Relaxed structures from a DFT study of interstitial H in amorphous In-Si oxide (In:Si = 14:1)

They can include metastable forms and reference structures, such as a clean host or a free molecule. Learned potentials proposed many of the starting structures, and made any amorphous part.

A periodic cell (HIn56O92Si4, charge +1), relaxed in r2SCAN:
153
Lattice="12.5708 0 0 0 12.5708 0 0 0 12.5708" pbc="T T T"
O 11.151 7.807 0.094
O 10.451 0.484 0.237
In 8.65 5.05 0.216
O 1.465 0.342 0.413
O 12.226 10.402 0.358
O 11.013 5.21 0.581
In 5.104 3.403 0.832
O 7.681 1.31 0.995
In 2.662 6.534 1.038
In 12.1 1.112 1.213
Si 10.943 6.702 1.253
O 4.277 10.445 1.317
O 4.592 5.432 1.407
O 6.386 7.412 1.392
In 3.328 12.376 1.379
O 3.329 2.327 1.532
In 6.901 12.069 1.543
O 1.539 4.891 1.578
O 9.345 6.792 1.662
O 2.127 8.435 1.716
In 8.274 8.661 1.821
O 8.539 4.291 2.099
In 11.781 10.302 2.339
Si 5.548 6.364 2.356
O 11.966 7.077 2.4
O 6.936 10.239 2.545
O 5.202 0.305 2.618
H 5.474 1.324 2.598
O 5.977 2.702 2.602
O 0.43 2.304 2.655
In 8.164 2.369 2.729
O 9.895 9.644 2.723
In 4.95 9.354 2.884
O 11.924 12.302 2.895
In 2.197 3.479 2.966
O 10.154 1.92 3.077
O 4.494 7.317 3.156
Si 1.913 8.674 3.296
O 2.575 12.283 3.285
O 6.416 5.576 3.47
In 8.604 5.671 3.657
O 0.547 9.47 3.687
O 8.136 0.083 3.811
In 11.507 3.272 3.884
O 8.181 7.774 3.893
O 3.733 4.475 4.016
O 3.132 9.523 3.954
O 1.822 7.217 4.074
In 0.876 0.597 4.156
In 12.49 6.309 4.185
In 10.353 0.188 4.447
In 5.643 3.748 4.439
O 10.582 5.116 4.409
O 0.743 4.41 4.47
In 3.963 0.541 4.573
In 7.295 10.865 4.606
O 2.402 2.048 4.726
In 9.967 8.93 4.679
O 7.758 3.187 4.793
In 3.522 6.35 4.913
O 5.658 9.534 4.899
O 10.975 10.764 5.046
O 11.9 1.698 5.221
O 5.34 1.818 5.436
O 11.405 7.62 5.414
In 7.519 1.219 5.658
In 6.925 7.762 5.686
O 8.357 9.584 5.828
In 0.25 10.015 5.799
O 8.229 5.946 5.881
O 0.984 11.98 5.885
In 3.816 9.738 5.966
In 1.942 3.576 6.1
O 4.926 7.208 6.212
O 6.678 11.982 6.213
O 9.51 0.976 6.271
O 3.759 11.938 6.321
In 10.333 6.055 6.48
O 1.99 9.029 6.54
O 5.749 4.308 6.589
O 2.928 5.296 6.601
In 7.874 4.045 6.862
In 11.069 2.119 7.137
O 0.223 3.55 7.335
O 9.982 4.065 7.312
In 1.98 0.304 7.485
In 5.098 2.383 7.516
O 2.877 2.274 7.587
O 7.275 2.037 7.654
O 9.663 7.767 7.671
O 6.961 8.269 7.746
In 4.586 5.739 7.822
O 12.065 6.031 7.83
O 12.239 9.622 7.803
In 5.374 11.714 7.794
In 8.577 9.81 7.92
O 4.259 9.948 8.099
O 12.483 0.878 8.167
O 9.791 11.476 8.203
Si 0.22 4.724 8.461
In 1.987 9.241 8.621
In 11.811 11.452 8.662
In 8.504 0.502 8.838
In 11.451 7.887 8.82
O 4.732 0.758 8.908
O 3.467 7.392 8.909
O 7.082 11.301 8.947
O 1.669 11.354 8.895
O 7.892 4.696 8.956
O 1.753 4.964 8.956
In 5.322 8.454 9.046
O 4.779 3.903 9.089
In 8.087 6.875 9.086
O 10.168 1.978 9.28
In 2.868 3.211 9.608
In 9.896 4.207 9.602
O 5.965 6.485 9.612
O 0.805 7.861 9.716
O 12.027 4.084 9.797
O 8.345 8.926 9.864
O 10.082 6.419 9.953
In 12.179 1.786 10.186
O 1.798 1.549 10.316
In 6.576 3.686 10.289
O 7.159 1.666 10.439
In 2.335 6.468 10.408
O 11.154 9.417 10.486
O 12.136 12.226 10.624
O 8.952 12.114 10.812
In 5.307 0.606 10.939
O 5.7 9.11 11.026
In 7.447 10.508 10.978
In 1.681 11.917 10.994
O 2.069 9.775 11.141
O 9.065 3.523 11.439
O 2.321 4.283 11.433
In 9.591 8.114 11.356
O 4.464 2.406 11.607
O 8.009 6.723 11.666
In 0.301 8.713 11.75
O 3.682 11.986 11.737
In 8.832 1.436 11.846
In 5.904 6.802 11.804
In 10.615 11.193 11.782
O 3.832 7.317 11.966
In 3.949 9.69 12.017
O 6.399 4.606 12.148
O 1.088 6.697 12.098
O 6.337 11.799 12.15
O 0.005 2.604 12.206
In 2.24 2.28 12.321
In 0.318 4.695 12.383
O 8.756 9.732 12.569

A periodic cell (HIn56O92Si4, charge +1), relaxed in HSE06:
153
Lattice="12.5708 0 0 0 12.5708 0 0 0 12.5708" pbc="T T T"
O 8.724 9.7 0.008
O 11.154 7.791 0.086
O 10.529 0.539 0.162
In 8.658 5.041 0.221
O 1.494 0.352 0.396
O 12.179 10.389 0.378
O 11.023 5.208 0.56
In 5.089 3.427 0.848
O 7.764 1.237 1.048
In 2.672 6.538 0.999
In 12.151 1.118 1.195
Si 10.951 6.691 1.247
O 4.268 10.423 1.314
O 4.595 5.457 1.405
O 6.386 7.419 1.399
In 3.321 12.347 1.376
O 3.309 2.382 1.529
In 6.879 12.044 1.534
O 1.563 4.905 1.552
O 9.362 6.788 1.675
O 2.14 8.393 1.744
In 8.277 8.654 1.835
O 8.552 4.29 2.102
Si 5.556 6.37 2.364
O 11.988 7.033 2.385
In 11.768 10.323 2.363
O 5.189 0.304 2.583
H 5.464 1.305 2.565
O 5.986 2.698 2.584
O 6.927 10.239 2.561
O 0.412 2.326 2.656
In 8.159 2.378 2.74
O 9.906 9.612 2.732
In 4.948 9.346 2.887
O 11.927 12.324 2.885
In 2.185 3.505 2.961
O 10.127 1.929 3.132
O 4.522 7.32 3.187
Si 1.913 8.658 3.313
O 2.575 12.33 3.279
O 6.429 5.555 3.45
In 8.613 5.677 3.653
O 0.544 9.463 3.681
O 8.146 0.054 3.872
In 11.498 3.273 3.895
O 8.177 7.766 3.909
O 3.127 9.537 3.94
O 3.747 4.476 4.005
O 1.822 7.226 4.129
In 0.865 0.626 4.15
In 12.481 6.315 4.189
In 5.648 3.736 4.434
O 10.576 5.106 4.415
In 10.342 0.204 4.457
O 0.737 4.425 4.462
In 3.941 0.583 4.574
In 7.274 10.857 4.629
O 2.382 2.074 4.722
In 9.958 8.938 4.69
O 7.738 3.156 4.806
In 3.535 6.335 4.918
O 5.636 9.534 4.908
O 10.982 10.772 5.018
O 11.896 1.709 5.228
O 5.331 1.817 5.435
O 11.365 7.599 5.399
In 7.528 1.2 5.679
In 6.93 7.751 5.697
O 8.355 9.587 5.838
In 0.249 10.056 5.785
O 8.231 5.928 5.886
In 3.791 9.83 5.937
O 0.993 12.004 5.869
In 1.926 3.584 6.097
O 4.978 7.122 6.203
O 6.652 11.982 6.221
O 9.521 0.974 6.286
O 3.756 11.979 6.319
In 10.314 6.052 6.486
O 1.99 9.088 6.519
O 5.758 4.27 6.6
O 2.95 5.268 6.599
In 7.871 4.029 6.869
In 11.063 2.119 7.147
O 0.21 3.562 7.319
O 9.968 4.059 7.326
In 1.969 0.309 7.482
In 5.099 2.369 7.517
O 2.869 2.267 7.58
O 7.277 2.017 7.662
O 9.668 7.775 7.679
In 4.608 5.714 7.811
O 12.034 6.037 7.838
O 6.969 8.259 7.751
O 12.235 9.651 7.788
In 5.382 11.71 7.809
In 8.57 9.801 7.935
O 4.282 9.941 8.056
O 12.479 0.875 8.168
O 9.778 11.465 8.23
Si 0.185 4.725 8.453
In 1.979 9.253 8.583
In 11.796 11.467 8.647
In 11.443 7.905 8.819
In 8.504 0.495 8.868
O 4.761 0.755 8.913
O 1.714 4.979 8.947
O 3.472 7.384 8.888
O 1.713 11.354 8.888
O 7.879 4.683 8.967
In 5.316 8.444 9.028
O 7.092 11.303 8.958
O 4.763 3.885 9.093
In 8.085 6.871 9.093
O 10.174 1.961 9.292
In 2.826 3.235 9.568
In 9.877 4.196 9.612
O 5.972 6.492 9.615
O 0.811 7.902 9.691
O 11.999 4.066 9.773
O 10.055 6.417 9.949
O 8.341 8.918 9.874
In 12.178 1.776 10.201
O 1.804 1.559 10.304
In 6.558 3.677 10.294
In 2.323 6.488 10.374
O 7.166 1.672 10.465
O 11.145 9.4 10.496
O 12.166 12.207 10.599
O 8.953 12.105 10.845
In 5.313 0.609 10.945
O 5.677 9.132 10.991
In 7.446 10.496 10.984
In 1.708 11.923 10.973
O 2.052 9.793 11.195
O 2.327 4.284 11.399
In 9.58 8.107 11.369
O 9.074 3.516 11.455
O 4.489 2.386 11.65
O 8.008 6.712 11.699
In 0.286 8.723 11.747
O 3.692 11.984 11.737
In 5.908 6.788 11.802
In 10.638 11.212 11.768
In 8.835 1.435 11.867
O 3.845 7.316 11.947
In 3.95 9.69 12.006
O 6.384 4.601 12.14
O 1.096 6.702 12.061
O 6.344 11.802 12.141
O 0.05 2.616 12.194
In 2.278 2.29 12.297
In 0.338 4.699 12.39

A periodic cell (HIn56O92Si4, charge +1), relaxed in r2SCAN:
153
Lattice="12.5708 0 0 0 12.5708 0 0 0 12.5708" pbc="T T T"
O 10.35 0.455 0.141
O 11.122 7.839 0.118
In 8.633 5.037 0.227
O 12.21 10.415 0.311
O 1.297 0.353 0.359
O 10.961 5.218 0.483
In 5.097 3.366 0.89
O 7.61 1.233 1.06
In 2.588 6.443 1.073
In 11.937 1.156 1.216
Si 10.953 6.678 1.231
O 6.448 7.314 1.322
O 4.325 10.528 1.255
In 3.127 12.349 1.274
O 3.324 2.197 1.53
O 1.54 4.738 1.482
O 4.54 5.436 1.508
O 2.252 8.472 1.625
In 6.672 12.057 1.623
O 9.375 6.772 1.694
In 8.31 8.63 1.84
O 8.529 4.282 2.109
O 12.086 6.927 2.304
In 11.784 10.324 2.294
Si 5.553 6.415 2.366
O 7.041 10.159 2.518
O 0.433 2.275 2.629
O 5.972 2.705 2.642
In 8.136 2.354 2.734
O 9.972 9.558 2.709
O 11.904 12.308 2.882
O 10.189 1.946 2.96
In 2.212 3.422 2.951
In 4.982 9.615 2.979
O 4.597 7.47 3.16
Si 1.967 8.694 3.218
O 2.605 12.321 3.22
O 5.499 12.016 3.4
O 6.391 5.613 3.505
O 0.569 9.443 3.595
In 8.585 5.661 3.676
In 11.514 3.305 3.82
O 1.878 7.197 3.92
O 8.203 7.764 3.915
O 3.117 9.575 3.946
O 8.26 0.163 3.957
In 0.896 0.598 4.116
O 3.681 4.455 4.079
In 12.508 6.338 4.183
In 5.638 3.763 4.427
O 0.743 4.416 4.422
O 10.591 5.143 4.407
In 10.372 0.211 4.475
In 4.06 0.527 4.511
In 7.15 11.028 4.648
O 2.428 2.02 4.718
In 9.915 8.996 4.707
O 7.797 3.251 4.796
In 3.579 6.41 4.864
O 5.647 9.572 5.02
O 10.993 10.794 5.064
O 11.873 1.705 5.167
O 11.426 7.685 5.375
O 5.377 1.832 5.47
In 7.512 1.302 5.653
In 6.915 7.823 5.674
In 0.263 9.982 5.739
O 8.294 9.666 5.812
O 1.035 11.952 5.83
O 8.229 5.996 5.907
In 2.022 3.63 6.032
In 3.792 9.827 5.988
O 4.949 7.2 6.223
O 3.831 11.992 6.339
O 9.534 1.093 6.393
In 10.337 6.118 6.458
O 2.001 9.012 6.506
O 6.93 12.039 6.502
O 5.73 4.324 6.582
O 2.881 5.406 6.558
In 7.869 4.12 6.865
In 11.178 2.266 7.09
O 0.276 3.629 7.274
O 9.995 4.147 7.311
In 2.026 0.316 7.43
In 5.093 2.401 7.522
O 2.878 2.312 7.564
O 9.646 7.836 7.645
O 7.293 2.134 7.668
In 4.543 5.752 7.798
O 12.093 6.096 7.787
O 6.927 8.291 7.76
O 12.274 9.635 7.773
In 8.482 9.844 7.94
In 5.425 11.729 7.89
O 12.519 0.91 8.1
O 4.258 9.982 8.127
O 9.79 11.448 8.168
In 8.734 0.684 8.437
Si 0.247 4.788 8.42
In 1.971 9.236 8.595
In 11.841 11.491 8.558
In 11.433 7.928 8.785
O 4.719 0.794 8.921
O 1.783 5 8.916
O 3.418 7.425 8.92
O 1.676 11.363 8.859
O 7.887 4.726 8.968
O 4.746 3.935 9.075
In 8.061 6.885 9.062
In 5.272 8.445 9.054
O 10.239 2.068 9.195
O 7.045 11.218 9.188
In 2.851 3.21 9.6
In 9.904 4.253 9.605
O 5.926 6.478 9.614
O 0.778 7.88 9.72
O 12.052 4.146 9.756
O 10.092 6.447 9.904
O 8.276 8.89 9.897
H 8.206 11.901 10.147
In 12.164 1.785 10.167
O 1.758 1.566 10.305
In 6.526 3.743 10.287
In 2.293 6.455 10.41
O 7.064 1.748 10.504
O 11.102 9.411 10.466
O 12.087 12.211 10.544
O 8.995 12.277 10.614
In 1.654 11.934 10.95
In 5.271 0.655 10.969
O 5.524 8.966 11.127
O 2.034 9.793 11.175
In 7.197 10.231 11.156
In 9.585 8.075 11.338
O 9.07 3.52 11.431
O 2.24 4.275 11.387
O 4.401 2.477 11.615
O 8.015 6.681 11.633
In 0.252 8.71 11.722
In 10.585 11.169 11.722
In 5.889 6.735 11.814
O 3.612 12.137 11.758
In 8.685 1.461 11.864
O 3.763 7.184 11.992
O 1.039 6.694 12.106
O 6.41 11.855 12.142
O 12.487 2.598 12.178
O 6.369 4.599 12.185
In 3.743 9.388 12.232
In 2.186 2.291 12.325
In 0.254 4.681 12.292
O 8.768 9.737 12.53

A periodic cell (HIn56O92Si4, charge +1), relaxed in HSE06:
153
Lattice="12.5708 0 0 0 12.5708 0 0 0 12.5708" pbc="T T T"
O 10.427 0.473 0.127
O 11.164 7.781 0.088
In 8.626 5.037 0.226
O 1.249 0.345 0.395
O 12.262 10.333 0.418
O 10.98 5.206 0.516
In 5.142 3.411 0.862
O 7.715 1.183 1.026
In 2.649 6.463 1.027
Si 10.95 6.673 1.242
O 4.216 10.496 1.227
In 11.883 1.215 1.307
O 6.445 7.354 1.315
In 3.086 12.323 1.267
O 3.332 2.289 1.409
O 1.561 4.796 1.492
O 4.569 5.465 1.452
In 6.681 12.08 1.601
O 9.377 6.789 1.697
O 2.178 8.389 1.694
In 8.313 8.65 1.84
O 8.55 4.303 2.117
Si 5.558 6.436 2.343
O 12.053 6.933 2.34
In 11.787 10.323 2.388
O 7.011 10.174 2.498
O 6.018 2.712 2.585
O 0.435 2.308 2.668
In 8.168 2.365 2.689
O 9.961 9.578 2.754
O 10.222 1.971 2.925
In 2.221 3.449 2.935
In 4.953 9.608 2.933
O 11.886 12.319 2.933
O 4.579 7.465 3.137
O 2.589 12.41 3.206
Si 1.942 8.66 3.272
O 5.466 12.038 3.329
O 6.399 5.624 3.469
In 8.588 5.678 3.677
O 0.56 9.437 3.666
O 8.273 0.169 3.947
In 11.494 3.316 3.875
O 8.196 7.772 3.938
O 3.105 9.582 3.93
O 3.725 4.476 3.981
In 0.876 0.649 4.132
O 1.852 7.216 4.061
In 12.479 6.347 4.208
In 5.657 3.762 4.375
O 0.722 4.433 4.431
O 10.566 5.132 4.443
In 10.344 0.199 4.522
In 4.053 0.526 4.504
In 7.123 11.031 4.593
O 2.401 2.066 4.715
In 9.895 8.989 4.738
O 7.789 3.236 4.779
In 3.58 6.36 4.854
O 5.63 9.564 4.974
O 10.965 10.792 5.108
O 11.782 1.709 5.21
O 5.322 1.872 5.423
O 11.366 7.651 5.391
In 7.49 1.313 5.626
In 6.894 7.828 5.668
O 8.279 9.716 5.814
In 0.246 10.039 5.772
O 0.978 12.012 5.833
O 8.213 5.989 5.919
In 3.787 9.807 5.954
In 1.929 3.619 6.056
O 4.929 7.196 6.194
O 3.763 11.983 6.307
O 6.769 12.083 6.355
O 9.445 0.998 6.485
O 5.71 4.348 6.541
O 2.909 5.328 6.546
In 10.297 6.103 6.492
O 1.975 9.092 6.524
In 7.817 4.131 6.884
In 11.056 2.197 7.163
O 0.193 3.602 7.283
In 1.978 0.317 7.427
O 9.931 4.109 7.353
In 5.029 2.44 7.467
O 7.185 2.163 7.596
O 2.819 2.289 7.567
O 9.658 7.858 7.652
O 6.937 8.269 7.743
In 4.558 5.756 7.777
O 12.037 6.077 7.818
O 12.223 9.689 7.787
In 5.359 11.742 7.816
In 8.474 9.836 7.92
O 12.463 0.902 8.146
O 4.249 9.967 8.09
Si 0.159 4.749 8.437
O 9.713 11.488 8.458
In 8.414 0.682 8.56
In 1.99 9.282 8.589
In 11.81 11.507 8.616
In 11.432 7.941 8.798
O 4.747 0.813 8.896
O 1.691 4.986 8.943
O 3.449 7.412 8.887
O 1.696 11.389 8.872
O 4.697 3.939 9.042
O 7.812 4.673 9.021
In 5.3 8.468 9.041
O 7.043 11.309 9.008
In 8.055 6.876 9.1
O 10.141 1.97 9.292
In 2.795 3.226 9.565
In 9.824 4.207 9.635
O 5.943 6.528 9.616
O 0.813 7.928 9.691
O 11.968 4.082 9.751
O 10.056 6.428 9.883
O 8.313 8.919 9.869
H 9.353 11.629 9.871
In 12.107 1.77 10.212
O 1.727 1.591 10.327
O 7.289 1.574 10.322
In 2.303 6.482 10.345
In 6.46 3.613 10.351
O 11.162 9.379 10.511
O 12.116 12.189 10.588
O 9.03 11.864 10.816
In 5.34 0.615 10.913
O 5.622 9.091 11.046
In 7.371 10.411 11.046
In 1.67 11.958 10.952
O 2.068 9.832 11.204
In 9.597 8.088 11.346
O 2.284 4.202 11.403
O 4.877 2.545 11.518
O 9.059 3.483 11.482
O 8.053 6.699 11.638
In 0.3 8.691 11.742
In 8.784 1.391 11.816
In 5.946 6.767 11.794
O 3.587 12.327 11.771
In 10.702 11.113 11.872
O 1.101 6.672 12.048
O 3.818 7.241 11.951
In 3.855 9.421 12.117
O 6.349 11.831 12.143
O 12.46 2.627 12.213
O 6.439 4.661 12.182
In 2.064 2.264 12.343
In 0.279 4.702 12.344
O 8.775 9.669 12.567

A periodic cell (HIn56O92Si4, charge -1), relaxed in r2SCAN:
153
Lattice="12.5708 0 0 0 12.5708 0 0 0 12.5708" pbc="T T T"
O 11.151 7.749 0.035
O 10.463 0.511 0.127
In 8.577 5.04 0.234
O 12.222 10.382 0.315
O 1.433 0.314 0.358
O 11.007 5.182 0.606
In 5.06 3.389 0.869
In 2.674 6.576 1.034
H 4.818 0.621 1.126
O 7.662 1.155 1.062
Si 10.911 6.693 1.23
O 4.245 10.382 1.211
In 11.903 1.245 1.314
O 6.449 7.322 1.31
In 3.236 12.263 1.256
O 3.232 2.575 1.534
O 4.543 5.467 1.467
In 6.423 12.122 1.542
O 9.304 6.78 1.586
O 1.441 5.048 1.684
O 2.094 8.47 1.698
In 8.296 8.681 1.785
O 8.514 4.252 2.108
Si 5.547 6.423 2.347
In 11.803 10.329 2.301
O 11.889 7.126 2.396
O 6.995 10.187 2.43
O 5.988 2.715 2.61
In 8.146 2.291 2.732
O 0.452 2.352 2.666
O 9.951 9.616 2.686
O 10.236 1.964 2.913
In 4.967 9.574 2.94
O 11.928 12.321 2.902
In 2.178 3.591 3.004
O 4.555 7.451 3.136
O 2.608 12.402 3.196
Si 1.926 8.713 3.278
O 6.385 5.625 3.49
O 5.458 11.929 3.456
In 8.572 5.639 3.661
O 0.546 9.489 3.668
O 8.281 0.203 3.941
In 11.504 3.308 3.881
O 8.23 7.745 3.87
O 3.108 9.605 3.941
In 0.921 0.648 4.12
O 3.725 4.512 4.101
In 12.511 6.345 4.141
O 1.854 7.256 4.059
In 5.656 3.746 4.412
O 10.581 5.138 4.389
In 10.38 0.191 4.508
In 4.067 0.539 4.506
O 0.731 4.447 4.505
In 7.155 11.014 4.531
In 9.95 8.961 4.657
O 2.435 2.069 4.752
O 7.808 3.219 4.796
In 3.575 6.423 4.914
O 5.656 9.508 4.975
O 10.987 10.773 5.072
O 11.872 1.708 5.192
O 11.422 7.646 5.382
O 5.38 1.843 5.466
In 6.935 7.812 5.629
In 7.554 1.258 5.71
O 8.318 9.669 5.729
In 0.267 10.022 5.774
O 0.997 12 5.837
O 8.236 5.963 5.886
In 3.805 9.834 5.959
In 2.013 3.624 6.107
O 4.981 7.18 6.238
O 3.773 12 6.322
O 6.806 12.003 6.334
O 9.543 1.013 6.379
In 10.354 6.071 6.446
O 2.012 9.047 6.524
O 5.753 4.311 6.587
O 2.911 5.387 6.615
In 7.881 4.074 6.86
In 11.105 2.174 7.148
O 0.254 3.564 7.305
O 9.995 4.094 7.309
In 2 0.344 7.434
In 5.106 2.401 7.524
O 2.89 2.314 7.618
O 9.674 7.79 7.609
O 7.293 2.082 7.702
O 6.982 8.295 7.698
In 4.6 5.734 7.823
O 12.094 6.029 7.801
O 12.263 9.619 7.776
In 8.541 9.848 7.839
In 5.391 11.744 7.801
O 12.499 0.904 8.147
O 4.262 9.983 8.097
O 9.81 11.452 8.182
Si 0.239 4.721 8.449
In 1.981 9.231 8.618
In 11.834 11.473 8.588
In 8.54 0.496 8.792
In 11.447 7.894 8.773
O 1.649 11.367 8.819
O 4.726 0.782 8.901
O 7.902 4.713 8.949
O 3.456 7.425 8.909
O 7.093 11.29 8.947
O 1.771 4.929 8.969
In 8.093 6.89 9.025
In 5.331 8.461 8.979
O 4.8 3.915 9.111
O 10.174 1.997 9.289
O 5.961 6.492 9.544
In 9.893 4.213 9.616
In 2.916 3.189 9.691
O 0.786 7.813 9.672
O 12.021 4.079 9.768
O 8.368 8.922 9.805
O 10.096 6.417 9.887
In 12.144 1.783 10.222
O 1.743 1.568 10.332
In 6.619 3.685 10.295
In 2.326 6.457 10.392
O 7.099 1.656 10.473
O 11.161 9.39 10.45
O 12.114 12.204 10.566
O 8.953 12.115 10.765
In 5.243 0.593 10.947
In 1.645 11.906 10.92
O 5.73 9.052 10.98
O 2.033 9.729 11.043
In 7.471 10.488 10.951
In 9.592 8.078 11.303
O 8.975 3.51 11.432
O 2.285 4.308 11.48
O 3.648 11.849 11.528
O 4.345 2.387 11.582
O 8.01 6.665 11.566
In 0.283 8.692 11.706
In 10.607 11.175 11.74
In 5.909 6.811 11.76
In 8.725 1.372 11.877
O 3.828 7.305 11.929
In 3.945 9.656 11.894
O 1.099 6.719 12.09
O 6.32 11.759 12.066
O 6.329 4.598 12.15
O 12.531 2.632 12.251
In 2.169 2.266 12.365
In 0.333 4.726 12.441
O 8.826 9.704 12.493

A periodic cell (HIn56O92Si4, charge -1), relaxed in HSE06:
153
Lattice="12.5708 0 0 0 12.5708 0 0 0 12.5708" pbc="T T T"
O 11.163 7.729 0.017
In 8.582 5.057 0.218
O 1.592 0.233 0.279
O 12.156 10.366 0.338
O 11.021 5.183 0.616
In 5.016 3.425 0.848
In 2.681 6.589 1.027
H 4.821 0.615 1.082
O 7.766 1.09 1.122
Si 10.919 6.694 1.226
O 4.267 10.357 1.181
O 6.447 7.33 1.326
In 3.282 12.221 1.281
In 11.665 1.408 1.402
O 3.209 2.618 1.536
O 4.54 5.486 1.475
In 6.449 12.115 1.522
O 9.318 6.809 1.578
O 1.458 5.07 1.703
O 2.102 8.459 1.716
In 8.32 8.703 1.789
O 8.406 4.335 2.093
In 11.781 10.381 2.318
Si 5.545 6.432 2.357
O 11.89 7.118 2.396
O 7.002 10.192 2.433
O 5.983 2.75 2.567
O 0.429 2.339 2.705
In 8.126 2.361 2.708
O 9.956 9.624 2.731
O 10.218 2.207 2.761
In 4.977 9.559 2.919
O 11.807 12.373 2.941
In 2.156 3.594 3.015
O 4.547 7.458 3.139
O 2.606 12.438 3.194
Si 1.93 8.729 3.285
O 5.48 11.963 3.429
O 6.361 5.644 3.522
In 8.564 5.666 3.663
O 0.556 9.529 3.655
In 11.491 3.332 3.932
O 8.228 7.748 3.885
O 3.12 9.629 3.923
O 8.38 0.192 4.032
In 0.889 0.661 4.084
O 3.708 4.508 4.108
In 12.509 6.356 4.138
O 1.845 7.291 4.098
In 5.642 3.746 4.393
O 10.559 5.149 4.402
In 4.061 0.538 4.509
O 0.709 4.459 4.515
In 7.155 11.019 4.521
In 10.381 0.067 4.708
In 9.943 8.93 4.68
O 2.381 2.07 4.773
O 7.797 3.183 4.785
In 3.568 6.419 4.911
O 5.663 9.504 4.949
O 11.726 1.686 5.198
O 11.006 10.701 5.154
O 5.347 1.866 5.444
O 11.405 7.616 5.382
In 6.926 7.807 5.631
In 7.541 1.266 5.721
O 8.315 9.678 5.734
In 0.314 10.015 5.778
O 0.959 12.023 5.804
O 8.237 5.947 5.887
In 3.832 9.867 5.939
In 2.014 3.628 6.121
O 4.987 7.156 6.224
O 3.76 12.009 6.314
O 6.737 12.031 6.277
In 10.345 6.051 6.456
O 2.056 9.072 6.511
O 9.496 0.944 6.569
O 5.748 4.307 6.581
O 2.915 5.382 6.613
In 7.862 4.073 6.868
In 11.103 2.171 7.205
O 0.245 3.557 7.293
O 9.975 4.071 7.315
In 1.985 0.346 7.4
In 5.094 2.403 7.513
O 2.88 2.302 7.623
O 9.695 7.777 7.619
O 7.269 2.099 7.688
O 7.003 8.248 7.699
In 4.6 5.727 7.81
O 12.068 6.004 7.819
O 12.332 9.582 7.783
In 8.577 9.783 7.842
In 5.415 11.748 7.808
O 4.336 9.972 8.046
O 12.497 0.874 8.142
O 9.89 11.333 8.196
Si 0.216 4.695 8.457
In 1.974 9.204 8.599
In 11.898 11.436 8.587
In 8.657 0.424 8.695
In 11.455 7.877 8.786
O 1.693 11.352 8.781
O 4.77 0.789 8.88
O 3.454 7.433 8.918
O 7.163 11.293 8.887
O 7.9 4.707 8.959
O 1.744 4.918 8.976
In 5.342 8.444 8.965
O 4.763 3.916 9.1
In 8.093 6.875 9.053
O 10.19 1.971 9.316
O 5.955 6.482 9.543
In 9.882 4.199 9.636
In 2.888 3.187 9.704
O 0.792 7.806 9.674
O 11.997 4.038 9.756
O 8.364 8.908 9.812
O 10.077 6.409 9.895
O 1.712 1.58 10.335
In 12.12 1.734 10.297
In 6.573 3.72 10.276
In 2.313 6.452 10.389
O 7.044 1.727 10.542
O 11.166 9.369 10.453
O 12.176 12.157 10.549
O 8.97 12.12 10.727
In 5.247 0.609 10.938
In 7.487 10.502 10.921
In 1.731 11.904 10.874
O 5.74 9.056 10.951
O 2.02 9.725 11.06
In 9.594 8.088 11.312
O 3.751 11.762 11.373
O 8.999 3.518 11.456
O 2.269 4.308 11.481
O 4.298 2.371 11.591
O 8.004 6.676 11.577
In 0.279 8.701 11.714
In 10.634 11.201 11.707
In 8.678 1.366 11.848
In 5.909 6.819 11.765
O 3.839 7.307 11.924
In 3.953 9.645 11.853
O 6.395 11.808 12.049
O 6.289 4.618 12.123
O 1.112 6.724 12.093
O 12.553 2.629 12.312
In 2.155 2.228 12.384
O 10.516 0.602 12.548
In 0.359 4.727 12.48
O 8.823 9.707 12.487
